First-principles data

| formula | symmetry | case | functional | remark | result |
|---|---|---|---|---|---|
| W2TeO9 | P4/mmm | +2% biaxial (001) strain at constant perpendicular cell length | rev-vdW-DF2 | - | density of states within about 0.4 eV of the Fermi energy 0.171 states/eV per atom |
| Si2CGe | P3m1 | biaxial ε∥ = -1.5%, (0001) plane | PBEsol | - | density of states within about 0.4 eV of the Fermi energy 0.217 states/eV per atom |
| ThCr2Si2-type Co2LaP2 | - | spin-unpolarized | r2SCAN | - | density of states within about 0.4 eV of the Fermi energy 0.738 states/eV per atom |
| Mo2WNbS8 | P-6m2 | under 1.5 GPa pressure | LDA | - | density of states within about 0.4 eV of the Fermi energy 0.185 states/eV per atom |
| MoTaW2P4 | P-6m2 | - | PW91 | - | density of states within about 0.4 eV of the Fermi energy 0.404 states/eV per atom |
| TiZr2Hf3N6 | C2/m | - | PBEsol+SOC | - | density of states within about 0.4 eV of the Fermi energy 0.336 states/eV per atom |
| Co8Nb2TaTi | R3m | - | LDA | - | density of states within about 0.4 eV of the Fermi energy 1.451 states/eV per atom |
| NiIr11 | P-6m2 | - | LDA | - | density of states within about 0.4 eV of the Fermi energy 1.301 states/eV per atom |
| Au8HfSrSb4 | C2/m | - | rSCAN | - | density of states within about 0.4 eV of the Fermi energy 0.377 states/eV per atom |
| ordered Hf0.5Zr0.5N | P4mm | - | PW91 | - | density of states within about 0.4 eV of the Fermi energy 0.302 states/eV per atom |
| NiCoSi4 | C2/m | applied [010]–[001] shear of +6.75% | PBE | - | density of states within about 0.4 eV of the Fermi energy 0.188 states/eV per atom; strain energy 15.07 meV per atom; stress in shear 5.357 GPa |
| NbMoV2O8 | Pmmm | - | PBEsol | - | density of states within about 0.4 eV of the Fermi energy 0.545 states/eV per atom; spin polarization ratio near the Fermi energy 54.63 %; largest single-site spin moment (m_max) 1.486 Bohr magnetons |
| NiPd3Pt4Si8 | Pm | +3% biaxial (001) strain at constant perpendicular cell length | r2SCAN | - | density of states within about 0.4 eV of the Fermi energy 0.282 states/eV per atom; avg. in-plane stress (+ = tension) 10.22 GPa |
| Sn2NbHfO8 | P-4m2 | - | LAK | doubtful | density of states within about 0.4 eV of the Fermi energy 0.256 states/eV per atom |
| Mn2Ta | P63/mmc | - | revTPSS | - | density of states within about 0.4 eV of the Fermi energy 1.266 states/eV per atom; spin polarization ratio near the Fermi energy 4.74 % |
| klockmannite copper(II) selenide | - | P63/mmc before relaxation | PW91 | - | density of states within about 0.4 eV of the Fermi energy 0.342 states/eV per atom |